Calculated properties

HCl adsorbed on α-quartz SiO2(10-10) with 7.6 vicinal silanols per nm² (adsorbed as the whole molecule, 0.76 per square nanometre) was studied in ωB97M-V//r²SCAN+rVV10 (remark: the same calculation in r2SCAN+rVV10 missed its lab check), where its adsorption energy E_ads (negative = exothermic) equals -0.30 eV.